Calculated properties

r²SCAN+rVV10 run on La–Y co-doped polar o-phase Hf0.5Zr0.5O2 (Pca2_1) with La on 3.12% and Y on 3.12% of cation sites, compensated by vacancies on 1.56% of O sites, stress-free, one quasi-random Hf15Zr15LaYO63 cell, uniform polarization reversal through the tetragonal structure (remark: this method missed its lab check; real films switch at far lower fields) finished: intrinsic Ec from the steepest slope of the path (forward) = 10.7 MV/cm, intrinsic switching field from the maximum slope of the energy path, backward = 7.8 MV/cm
LDA run on La–Ce co-doped polar o-phase ZrO2 (Pca2_1) with La on 6.25% and Ce on 3.12% of cation sites, compensated by vacancies on 1.56% of O sites, stress-free, one quasi-random Zr29La2CeO63 cell, uniform polarization reversal with oxygen crossing the cation planes, through Pbcm (remark: the same calculation in r2SCAN+rVV10 missed its lab check; real films switch at far lower fields) finished: intrinsic Ec from the steepest slope of the path (forward) = 14.5 MV/cm, intrinsic switching field from the maximum slope of the energy path, backward = 14.4 MV/cm
GGA-PBEsol run on polar orthorhombic (Pca21) ZrO2 with Mg on 3.12% of the cation sites and compensating vacancies on 1.56% of the O sites, (001) film at -2% biaxial strain, one quasi-random Zr31MgO63 cell, uniform polarization reversal through the tetragonal structure (remark: the same calculation in r2SCAN+rVV10 missed its lab check; real films switch at far lower fields) finished: intrinsic Ec from the steepest slope of the path (forward) = 8.3 MV/cm, intrinsic switching field from the maximum slope of the energy path, backward = 7.0 MV/cm
LDA run on HfO2, polar orthorhombic phase (Pca21), (111) film at -1% biaxial strain, uniform polarization reversal through the tetragonal structure (remark: the same calculation in r2SCAN+rVV10 missed its lab check; real films switch at far lower fields) finished: intrinsic Ec from the steepest slope of the path (forward) = 18.8 MV/cm, intrinsic switching field from the maximum slope of the energy path, backward = 18.8 MV/cm
r²SCAN+rVV10 run on polar o-ZrO2 with 3.12% of the cations replaced by Mg and 1.56% of the O sites left vacant as compensation, stress-free, one quasi-random Zr31MgO63 cell, uniform polarization reversal with the polar and spacer layers swapping roles (remark: this method missed its lab check; real films switch at far lower fields) finished: intrinsic Ec from the steepest slope of the path (forward) = 8.7 MV/cm, intrinsic switching field from the maximum slope of the energy path, backward = 6.9 MV/cm
r²SCAN+rVV10 run on polar o-Hf0.5Zr0.5O2 with 6.25% of the cations replaced by Gd and 1.56% of the O sites left vacant as compensation, (001) film at -1% biaxial strain, one quasi-random Hf15Zr15Gd2O63 cell, uniform polarization reversal with the polar and spacer layers swapping roles (remark: this method missed its lab check; real films switch at far lower fields) finished: intrinsic Ec from the steepest slope of the path (forward) = 11.1 MV/cm, intrinsic switching field from the maximum slope of the energy path, backward = 7.5 MV/cm
LDA run on wurtzite AlN with Ca on 12.5% of the cation sites and Hf on 12.5% of the cation sites, stress-free, one quasi-random Al36Ca6Hf6N48 cell, uniform polarization reversal through the layered hexagonal structure (remark: the same calculation in r2SCAN+rVV10 missed its lab check; real films switch at far lower fields) finished: intrinsic Ec from the steepest slope of the path (forward) = 16.8 MV/cm, intrinsic switching field from the maximum slope of the energy path, backward = 15.4 MV/cm
r²SCAN run on wurtzite Al0.83Sc0.17N alloyed with Gd at 8.33% of the cation sites, stress-free, one quasi-random Al36Sc8Gd4N48 cell, uniform polarization reversal through the layered hexagonal structure (remark: the same calculation in r2SCAN+rVV10 missed its lab check; real films switch at far lower fields) finished: intrinsic Ec from the steepest slope of the path (forward) = 22.3 MV/cm, intrinsic switching field from the maximum slope of the energy path, backward = 22.3 MV/cm
r²SCAN+rVV10 run on polar o-HfO2 co-doped with cation-site Al (6.25%) and anion-site F (3.12%), stress-free, one quasi-random Hf30Al2O62F2 cell, uniform polarization reversal through the tetragonal structure (remark: this method missed its lab check; the tetragonal structure is distorted; real films switch at far lower fields) finished: intrinsic Ec from the steepest slope of the path (forward) = 15.6 MV/cm, intrinsic switching field from the maximum slope of the energy path, backward = 20.1 MV/cm
LDA run on polar orthorhombic (Pca21) HfO2 with Mg on 3.12% of the cation sites and compensating vacancies on 1.56% of the O sites, (111) film at -2% biaxial strain, one quasi-random Hf31MgO63 cell, uniform polarization reversal through the tetragonal structure (remark: the same calculation in r2SCAN+rVV10 missed its lab check; real films switch at far lower fields) finished: intrinsic Ec from the steepest slope of the path (forward) = 14.2 MV/cm, intrinsic switching field from the maximum slope of the energy path, backward = 11.5 MV/cm
r²SCAN+rVV10 run on polar o-HfO2 with 3.12% of the cations replaced by Ca and 1.56% of the O sites left vacant as compensation, (001) film at -1% biaxial strain, one quasi-random Hf31CaO63 cell, uniform polarization reversal with the polar and spacer layers swapping roles (remark: this method missed its lab check; real films switch at far lower fields) finished: intrinsic Ec from the steepest slope of the path (forward) = 15.2 MV/cm, intrinsic switching field from the maximum slope of the energy path, backward = 14.6 MV/cm
r²SCAN+rVV10 run on polar orthorhombic (Pca21) ZrO2 with Ge on 6.25% of the cation sites, (001) film at 0% biaxial strain, one quasi-random Zr30Ge2O64 cell, uniform polarization reversal with the polar and spacer layers swapping roles (remark: this method missed its lab check; real films switch at far lower fields) finished: intrinsic Ec from the steepest slope of the path (forward) = 5.3 MV/cm, intrinsic switching field from the maximum slope of the energy path, backward = 5.4 MV/cm
r²SCAN+rVV10 run on wurtzite GaN with Sc on 33.3% of the cation sites, (0001) film at -3% biaxial strain, one quasi-random Ga32Sc16N48 cell, uniform polarization reversal through the layered hexagonal structure (remark: this method missed its lab check; real films switch at far lower fields) finished: intrinsic Ec from the steepest slope of the path (forward) = 40.0 MV/cm, intrinsic switching field from the maximum slope of the energy path, backward = 42.3 MV/cm
r²SCAN run on polar orthorhombic (Pca21) HfO2 with Mg on 6.25% of the cation sites and compensating vacancies on 3.12% of the O sites, stress-free, one quasi-random Hf30Mg2O62 cell, uniform polarization reversal with oxygen crossing the cation planes, through Pbcm (remark: the same calculation in r2SCAN+rVV10 missed its lab check; real films switch at far lower fields) finished: intrinsic Ec from the steepest slope of the path (forward) = 22.7 MV/cm, intrinsic switching field from the maximum slope of the energy path, backward = 17.5 MV/cm
GGA-PBEsol run on polar o-ZrO2 with 3.12% of the cations replaced by Ca and 1.56% of the O sites left vacant as compensation, (001) film at -1% biaxial strain, one quasi-random Zr31CaO63 cell, uniform polarization reversal through the tetragonal structure (remark: the same calculation in r2SCAN+rVV10 missed its lab check; real films switch at far lower fields) finished: intrinsic Ec from the steepest slope of the path (forward) = 7.7 MV/cm, intrinsic switching field from the maximum slope of the energy path, backward = 5.7 MV/cm
GGA-PBEsol run on wz-Al0.83Sc0.17N containing compensating V_cation (4.17% of cation sites) and V_N (4.17% of N sites), stress-free, one quasi-random Al38Sc8N46 cell, uniform polarization reversal through the layered hexagonal structure (remark: the same calculation in r2SCAN+rVV10 missed its lab check; real films switch at far lower fields) finished: intrinsic Ec from the steepest slope of the path (forward) = 11.6 MV/cm, intrinsic switching field from the maximum slope of the energy path, backward = 12.6 MV/cm
LDA run on polar orthorhombic (Pca21) Hf0.5Zr0.5O2 with Mg on 3.12% of the cation sites and compensating vacancies on 1.56% of the O sites, (111) film at -2% biaxial strain, one quasi-random Zr16Hf15MgO63 cell, uniform polarization reversal through the tetragonal structure (remark: the same calculation in r2SCAN+rVV10 missed its lab check; the tetragonal structure is distorted; real films switch at far lower fields) finished: intrinsic Ec from the steepest slope of the path (forward) = 11.6 MV/cm, intrinsic switching field from the maximum slope of the energy path, backward = 8.6 MV/cm
LDA run on Ga–Sc co-doped polar o-phase ZrO2 (Pca2_1) with Ga on 3.12% and Sc on 3.12% of cation sites, compensated by vacancies on 1.56% of O sites, stress-free, one quasi-random Zr30GaScO63 cell, uniform polarization reversal through the tetragonal structure (remark: the same calculation in r2SCAN+rVV10 missed its lab check; real films switch at far lower fields) finished: intrinsic Ec from the steepest slope of the path (forward) = 10.1 MV/cm, intrinsic switching field from the maximum slope of the energy path, backward = 8.3 MV/cm
r²SCAN run on wurtzite AlN with B on 16.7% of the cation sites, stress-free, one quasi-random Al40B8N48 cell, uniform polarization reversal through the layered hexagonal structure (remark: the same calculation in r2SCAN+rVV10 missed its lab check; real films switch at far lower fields) finished: intrinsic Ec from the steepest slope of the path (forward) = 33.4 MV/cm, intrinsic switching field from the maximum slope of the energy path, backward = 30.6 MV/cm
r²SCAN+rVV10 run on Y–Ga co-doped polar o-phase Hf0.5Zr0.5O2 (Pca2_1) with Y on 3.12% and Ga on 3.12% of cation sites, compensated by vacancies on 1.56% of O sites, stress-free, one quasi-random Hf15Zr15YGaO63 cell, uniform polarization reversal with the polar and spacer layers swapping roles (remark: this method missed its lab check; another path to the same state is lower; real films switch at far lower fields) finished: intrinsic Ec from the steepest slope of the path (forward) = 14.8 MV/cm, intrinsic switching field from the maximum slope of the energy path, backward = 12.1 MV/cm
GGA-PBEsol run on Y–Ce co-doped polar o-phase ZrO2 (Pca2_1) with Y on 6.25% and Ce on 3.12% of cation sites, compensated by vacancies on 1.56% of O sites, stress-free, one quasi-random Zr29Y2CeO63 cell, uniform polarization reversal with oxygen crossing the cation planes, through Pbcm (remark: the same calculation in r2SCAN+rVV10 missed its lab check; real films switch at far lower fields) finished: intrinsic Ec from the steepest slope of the path (forward) = 14.3 MV/cm, intrinsic switching field from the maximum slope of the energy path, backward = 16.6 MV/cm
LDA run on polar orthorhombic Hf0.5Zr0.5O2 with Ti substituting for 18.8% of the cations, stress-free, one quasi-random Hf13Zr13Ti6O64 cell, uniform polarization reversal through the tetragonal structure (remark: the same calculation in r2SCAN+rVV10 missed its lab check; the tetragonal structure is distorted; real films switch at far lower fields) finished: intrinsic Ec from the steepest slope of the path (forward) = 15.8 MV/cm, intrinsic switching field from the maximum slope of the energy path, backward = 10.8 MV/cm
LDA run on wurtzite Al0.75Sc0.25N with La on 16.7% of the cation sites, (0001) film at +2% biaxial strain, one quasi-random Al28Sc12La8N48 cell, uniform polarization reversal through the layered hexagonal structure (remark: the same calculation in r2SCAN+rVV10 missed its lab check; real films switch at far lower fields) finished: intrinsic Ec from the steepest slope of the path (forward) = 18.4 MV/cm, intrinsic switching field from the maximum slope of the energy path, backward = 23.5 MV/cm
r²SCAN+rVV10 run on Hf0.5Zr0.5O2, polar orthorhombic phase (Pca21), (111) film at -3% biaxial strain, one quasi-random Hf16Zr16O64 cell, uniform polarization reversal through the tetragonal structure (remark: this method missed its lab check; the tetragonal structure is distorted; real films switch at far lower fields) finished: intrinsic Ec from the steepest slope of the path (forward) = 11.7 MV/cm, intrinsic switching field from the maximum slope of the energy path, backward = 10.2 MV/cm
LDA run on polar orthorhombic (Pca21) HfO2 with V on 12.5% of the cation sites and N on 6.25% of the anion sites, stress-free, one quasi-random Hf28V4O60N4 cell, uniform polarization reversal through the tetragonal structure (remark: the same calculation in r2SCAN+rVV10 missed its lab check; the tetragonal structure is distorted; real films switch at far lower fields) finished: intrinsic Ec from the steepest slope of the path (forward) = 25.8 MV/cm, intrinsic switching field from the maximum slope of the energy path, backward = 23.5 MV/cm
r²SCAN run on polar orthorhombic (Pca21) ZrO2 with Y on 12.5% of the cation sites and Mo on 6.25% of the cation sites, stress-free, one quasi-random Zr26Y4Mo2O64 cell, uniform polarization reversal with oxygen crossing the cation planes, through Pbcm (remark: the same calculation in r2SCAN+rVV10 missed its lab check; real films switch at far lower fields) finished: intrinsic Ec from the steepest slope of the path (forward) = 16.3 MV/cm, intrinsic switching field from the maximum slope of the energy path, backward = 16.5 MV/cm
r²SCAN+rVV10 run on w-GaN:Sc with Sc at 41.7% of cation sites, located in every other (0001) cation plane, stress-free, Ga28Sc20N48 cell, uniform polarization reversal through the layered hexagonal structure (remark: this method missed its lab check; real films switch at far lower fields) finished: intrinsic Ec from the steepest slope of the path (forward) = 18.3 MV/cm, intrinsic switching field from the maximum slope of the energy path, backward = 18.3 MV/cm
r²SCAN+rVV10 run on Ca,Ta-codoped polar orthorhombic ZrO2 (Pca2₁) with 3.12% Ca and 6.25% Ta on the cation sites, stress-free, one quasi-random Zr29Ta2CaO64 cell, uniform polarization reversal with the polar and spacer layers swapping roles (remark: this method missed its lab check; another path to the same state is lower; real films switch at far lower fields) finished: intrinsic Ec from the steepest slope of the path (forward) = 13.3 MV/cm, intrinsic switching field from the maximum slope of the energy path, backward = 13.4 MV/cm
r²SCAN run on polar o-HfO2 with 3.12% of the cations replaced by Ba and 1.56% of the O sites left vacant as compensation, (111) film at +2% biaxial strain, one quasi-random Hf31BaO63 cell, uniform polarization reversal through the tetragonal structure (remark: the same calculation in r2SCAN+rVV10 missed its lab check; the tetragonal structure is no minimum here, so the path may pass by others; real films switch at far lower fields) finished: intrinsic Ec from the steepest slope of the path (forward) = 13.9 MV/cm, intrinsic switching field from the maximum slope of the energy path, backward = 6.0 MV/cm
LDA run on polar orthorhombic (Pca21) HfO2 with Ce on 12.5% of the cation sites, with the dopants filling adjacent cation planes in turn, normal to the polar phase's a axis, stress-free, Hf28Ce4O64 cell, uniform polarization reversal through the tetragonal structure (remark: the same calculation in r2SCAN+rVV10 missed its lab check; the tetragonal structure is no minimum here, so the path may pass by others; real films switch at far lower fields) finished: intrinsic Ec from the steepest slope of the path (forward) = 12.6 MV/cm, intrinsic switching field from the maximum slope of the energy path, backward = 12.8 MV/cm
GGA-PBEsol run on La–Ga co-doped polar o-phase ZrO2 (Pca2_1) with La on 3.12% and Ga on 3.12% of cation sites, compensated by vacancies on 1.56% of O sites, stress-free, one quasi-random Zr30LaGaO63 cell, uniform polarization reversal with oxygen crossing the cation planes, through Pbcm (remark: the same calculation in r2SCAN+rVV10 missed its lab check; real films switch at far lower fields) finished: intrinsic Ec from the steepest slope of the path (forward) = 14.0 MV/cm, intrinsic switching field from the maximum slope of the energy path, backward = 13.8 MV/cm
r²SCAN+rVV10 run on polar o-ZrO2 co-doped with cation-site Ga (12.5%) and anion-site F (6.25%), stress-free, one quasi-random Zr28Ga4O60F4 cell, uniform polarization reversal with oxygen crossing the cation planes, through Pbcm (remark: this method missed its lab check; real films switch at far lower fields) finished: intrinsic Ec from the steepest slope of the path (forward) = 11.5 MV/cm, intrinsic switching field from the maximum slope of the energy path, backward = 12.2 MV/cm